Crystal & Symmetry & Case & Method & Remark & Result \\
\hline
initially bare Mo(100), then modified (added F: 20.2 per nm²) & - & recoil ejection of F from the surface, kick along the outward normal to the F atom, which has 1 F-Mo bond to the surface and is outermost, 0.79 nm² cell at 0 K & r²SCAN & - & F–Mo distance (bond to the surface, before recoil) 1.86 Å; Bader effective charge of the struck fluorine atom before momentum transfer -0.51 e; average net atomic charge (Bader) per Mo atom bonded to it before the recoil is applied 2.46 e \\
Al$_{5}$Mo & R$\bar{3}$c, #167 & N at an interstitial site complexed with a Mo vacancy defect & r²SCAN & probably only metastable against splitting into two defects & defect relaxation volume (192-site supercell) 4.2 Å3; d$_{min}$(defect–Al) 1.94 Å; distance from the N defect atom to the center of the vacant site 1.93 Å \\
H-passivated Ge(100)-(2×1), each dimer atom bonded to one H & - & reaction Ge-H* + SiH3(NiPr2) → Ge-NiPr2* + SiH4 (ligand's swap with surface hydrogen), 1.28 nm² slab cell & transition-state theory on ωB97M-V//r2SCAN+rVV10 & not checked against measurements & base-10 logarithm of the rate constant (s⁻¹) at 100 °C, with the adsorbed state as the initial state -12.2; base-10 logarithm of the rate constant (s⁻¹) at 200 °C, with the adsorbed state as the initial state -7.1; base-10 logarithm of the rate constant (s⁻¹) at 300 °C, with the adsorbed state as the initial state -3.7; base-10 logarithm of the rate constant (s⁻¹) at 400 °C, with the adsorbed state as the initial state -1.4 \\
zinc-blende GaP & - & Si on the Ga site complexed with Si on the Ga site, charge 0, Cs symmetry, local vibrational mode: the highest of 6, shared by the defect's Si and Si & HSE06 at r2SCAN's lattice & the structure may be metastable in r2SCAN & ω$_{harm}$ (64-site cell, 1 k-point) 526 cm^-1 \\
monoclinic HfO2 & P21/c & N on O's site next to a vacancy of O, on the O site with 4 Hf neighbours at a mean 2.20 Å and the O site with 4 Hf neighbours at a mean 2.20 Å, net spin 1 μB at charge 0 and 0 μB at charge -1, in a metastable form at charge 0 & HSE & such values missed their lab check & reorganisation energy λ for q = 0, starting at the q = -1 equilibrium geometry 0.97 eV; mean number of phonons emitted (Huang–Rhys factor) on relaxing in charge state 0 from the charge -1 geometry 29; ħΩ (charge 0, 0/-1 configuration coordinate) 27 meV; reorganisation energy λ for q = -1, starting at the q = 0 equilibrium geometry 0.95 eV; mean number of phonons emitted (Huang–Rhys factor) on relaxing in charge state -1 from the charge 0 geometry 28; ħΩ (charge -1, 0/-1 configuration coordinate) 27 meV \\
six-coordinate site of α-AlF$_{3}$(01$\bar{1}$2) & - & ligand transfer F* + Ga(NMe2)3 → NMe2* + GaF(NMe2)2, which hands NMe2 to a top Al atom (originally bonded to 6 F), lateral cell area of 1.92 nm² & ωB97M-V//r2SCAN+rVV10 & r2SCAN+rVV10 missed its lab check on barriers; the saddle may be that of another motion & E$_{a}$ from the adsorbed state 1.94 eV; transition state energy with respect to the separated reactants -1.51 eV; reverse reaction barrier with the products still adsorbed 0.85 eV; effective activation energy E$_{a}$,eff (largest uphill climb from any state to a later one, desorption included) 3.95 eV \\
hydroxylated α-Al$_{2}$O$_{3}$(0001) surface (15.3 bridging OH nm⁻²) & - & reaction O-H* + O-ZrCl3* → (O)2ZrCl2* + HCl (later ligand exchange; following O-H* + ZrCl4 → O-ZrCl3* + HCl; the grafted Zr is bonded to one O and two OH of the surface), 1.37 nm² slab cell & r2SCAN+rVV10 & not checked against measurements & E$_{rxn}$ to the isolated products, best site sampled 1.56 eV \\
elementary step N$_{2}$O* → NO* + N* on EtCp-covered Ir(111) (1.9 EtCp nm⁻²) & - & simulation cell of 1.61 nm² in the surface plane & rev-vdW-DF2 & - & N–N separation in the transition state of the bond undergoing scission 1.94 Å; imaginary frequency of the transition state (magnitude, rigid slab) 358 cm^-1; net adsorbate charge at the transition state from Bader analysis -0.89 e; ZPE correction to E$_{a}$,fwd -0.04 eV \\
reduced-density amorphous InGaZnO$_{4}$ (ρ = 5.24 g cm⁻³) & - & Ga atom (bonded to 3 O and 1 H; to 4 O without the defect; 1.43 Å from the defect) at an O vacancy with one H 2.1 Å away (charge -1; as H on metal; the missing O was bonded to 2 Ga and 1 Zn; the metals nearest to the vacant site are Ga at 1.4 Å, Ga at 1.4 Å, Zn at 1.9 Å, Ga at 3.8 Å and In at 3.8 Å) & r²SCAN & not checked against measurements; a learned potential made the glass; metals trap two of the electrons, and in HSE06 such forms are almost never as stable as charge +1; without the cell's charged background, about 0.2 eV higher per unit of positive charge; with the core hole its sign may differ & ΔE$_{B}$(Ga 1s, initial state) with respect to the pristine-film Ga average 0.02 eV; defect-induced initial-state shift in the Ga 1s binding energy of the same atom 0.16 eV \\
Cl loss from adsorbed CoCl$_{2}$ to give CoCl* and Cl* on the Al/Co termination of CoAl(110) after preadsorption of 3.3 CH$_{3}$CH(CH$_{2}$)CH$_{3}$/nm² & - & simulation cell of 0.91 nm² in the surface plane & harmonic transition-state theory on optB88-vdW//rev-vdW-DF2 & the same calculation in rev-vdW-DF2 missed its lab check on clean surfaces' barriers; the saddle has no imaginary mode on a rigid slab; the barrier may be too low, as DFT didn't follow the whole path & lg(k$_{fwd}$/s⁻¹) at 200 °C 10.7; lg(k$_{fwd}$/s⁻¹) at 300 °C 11.0; lg(k$_{fwd}$/s⁻¹) at 400 °C 11.2; log10 of the reverse rate coefficient in s⁻¹ per surface site at 300 °C, for unit coverages of the reacting species 2.0; common logarithm of the reaction probability per surface collision from the gas phase at 300 °C, layer blocking not included 0.0 \\
MgSe$_{4}$Zn$_{3}$ & P$\bar{4}$3m, #215 & Co on the Zn site, ordered alloy & r2SCAN with HSE06 band edges & a charge may not be stable; this method missed its lab check & maximum stable charge state 1 e \\
W_4 cluster on α-cristobalite SiO$_{2}$(101) (2.4 OSiMe3/nm², 2.4 OH/nm²) & - & not reacted with the substrate & r2SCAN+rVV10 & this method missed its lab check; may include a change of the surface itself; an atom lies within the surface; rests on an intact structure that is metastable against reacting with the surface; the flat form isn't level & heaped or upright form energy, taken relative to the flat-lying form -0.67 eV \\
diamond cubic Si & - & substitutional Ga atom complexed with a substitutional Sn atom, μ$_{tot}$(q = 0) = 1 μB, μ$_{tot}$(q = -1) = 0 μB & HISS & the pair isn't bound at some charges & mass-weighted displacement ΔQ between charge states 0 and -1 1.51 amu^½ Å; ΔR$_{max}$ between charge states 0 and -1 0.09 Å \\
a-InGaZnO (In:Ga:Zn = 3:2:1) & - & Ga atom (bonded to 4 O at 1.81 to 1.86 Å), sample 3, generated by quenching, no defect introduced & HSE06 on r2SCAN geometries & such values missed their lab check; a learned potential made the glass & ⁷¹Ga C_Q -12.8 MHz \\
a-InGaZnO (In:Ga:Zn = 10:1:1) & - & O atom (bonded to 1 In, 1 Ga and 1 Zn; 2.76 Å from the defect) at interstitial H (charge +1; as a hydroxyl; nearest metals In at 2.7 Å, In at 2.7 Å, In at 2.7 Å, In at 3.2 Å and In at 3.2 Å) & r²SCAN & not checked against measurements; a learned potential made the glass; the structure isn't a minimum in HSE06; without the cell's charged background, about 0.2 eV higher per unit of positive charge; with the core hole its sign may differ & ΔE$_{B}$(O 1s, initial state) with respect to the pristine-film O average -0.54 eV; defect-induced initial-state shift in the O 1s binding energy of the same atom 0.12 eV \\
amorphous In-Zn oxide (In:Zn = 5:1) & - & In atom (bonded to 5 O; 2.27 Å from the defect) at an O vacancy holding two H (charge 0; as two H on metals; the missing O was bonded to 3 In; nearest metals In at 1.8 Å, In at 2.3 Å, In at 2.4 Å, In at 3.1 Å and In at 3.3 Å) & r²SCAN & such values missed their lab check, which had only other elements; a learned potential made the glass & ¹¹⁵In NQCC (C_Q) 293 MHz; electric-field-gradient (EFG) asymmetry η 0.43 \\
pristine Ru(0001) slab & - & band of the antisymmetric C-H stretch of CH2 bonded to C and Ru (one mode per cell) at the reacting site after the step Pt(MeCp)Me3 → C9H15Pt* + H* (Pt(MeCp)Me3 dissociates at a C-H bond of the ring's methyl), lateral cell size 1.0 nm² & rev-vdW-DF2 & not checked against measurements; the product may have lower forms & IR band intensity per simulation cell (electric field along the surface normal) 0.0 km/mol \\
MgSe$_{2}$Zn & P$\bar{4}$m2, #115 & Ti on the Zn site, ordered alloy & HSE & this method missed its lab check on levels & emission linewidth at 300 K for hole capture by the 0 charge state 0.35 eV \\
loss of the CH$_{3}$CH(CH$_{3}$)NCHCHNC(CH$_{3}$)CH$_{3}$ ligand from Ni(CH$_{3}$CH(CH$_{3}$)NCHCHNC(CH$_{3}$)CH$_{3}$)* to give Ni* + CH$_{3}$CH(CH$_{3}$)NCHCHNC(CH$_{3}$)CH$_{3}$* on the Al termination of Ni$_{2}$Al$_{3}$(10$\bar{1}$1) & - & - & RPBE//rev-vdW-DF2 & this method puts whole depositions too far uphill & reaction energy for separately adsorbed reactants and products -0.54 eV \\
pristine copper (100) substrate & - & surface Cu atom (bonded to 8 Cu, and to S of the adsorbate; 0.1 Å above the adsorbate-free surface's top heavy atom; one of 2 alike) beside intact adsorbed EtSH, surface coverage 0.99 nm⁻² & RPBE ΔSCF on r2SCAN+rVV10 geometries & its lab check passed, but had no case like this & BE(Cu 2p3/2) relative to the Fermi edge with single-line experimental calibration 932.76 eV; Cu 2p3/2 core-level shift with respect to the substrate line -0.05 eV \\
a-InGaZnO (In:Ga:Zn = 3:1:1) & - & In atom (bonded to 5 O; 3.88 Å from the defect) at an O vacancy with one H 2.9 Å away (charge -1; as H on metal; the missing O was bonded to 2 In, 1 Ga and 1 Zn; the metals nearest to the vacant site are Ga at 1.4 Å, In at 2.0 Å, In at 2.2 Å, Zn at 2.4 Å and Ga at 3.2 Å) & r²SCAN & not checked against measurements; a learned potential made the glass; the structure isn't a minimum in HSE06; it may ionize in a larger cell; metals trap two of the electrons, and in HSE06 such forms are almost never as stable as charge +1; without the cell's charged background, about 0.2 eV higher per unit of positive charge; with the core hole its sign may differ & ΔE$_{B}$(In 1s, initial state) with respect to the pristine-film In average 0.16 eV; defect-induced initial-state shift in the In 1s binding energy of the same atom -0.16 eV \\
In-Zn-O in the amorphous phase (In:Zn at. ratio 2:1) & - & O atom (bonded to 2 In and 2 Zn; 2.94 Å from the defect) at interstitial H (charge -1; as a hydroxyl; nearest metals Zn at 2.4 Å, Zn at 2.7 Å, Zn at 2.7 Å, In at 2.8 Å and In at 2.9 Å) & r²SCAN & not checked against measurements; a learned potential made the glass; it may ionize in a larger cell; metals trap two of the electrons, and in HSE06 such forms are almost never as stable as charge +1; includes a lasting rearrangement of the glass; without the cell's charged background, about 0.2 eV higher per unit of positive charge; with the core hole its sign may differ & ΔE$_{B}$(O 1s, initial state) with respect to the pristine-film O average -0.07 eV; defect-induced initial-state shift in the O 1s binding energy of the same atom -0.33 eV \\
amorphous In-Zn oxide (In:Zn = 1:1) & - & O atom (bonded to 4 In; 3.73 Å from the defect) at interstitial H (charge -1; as H on metal; nearest metals In at 1.9 Å, Zn at 2.0 Å, In at 2.2 Å, In at 3.0 Å and In at 3.4 Å) & r²SCAN & such values missed their lab check; a learned potential made the glass; usually not the lowest form at this charge; includes a lasting rearrangement of the glass & ¹⁷O NMR quadrupolar coupling parameter C_Q 2.92 MHz; electric-field-gradient (EFG) asymmetry η 0.57 \\
Bi monomer on bare MgO(100) & - & - & transition-state theory on r2SCAN+rVV10 & this method missed its lab check on barriers; assumes that the spin changes freely along the path; the prefactor is assumed, and may be tenfold off & jump rate per path along the easiest diffusion direction at 25 °C 2.9e+11 s⁻¹ \\